Crystal; Symmetry; Functional; Hole mass 6° off the a-axis [m_e]
CH7F5N6O2S; P-1; r²SCAN+rVV10; 33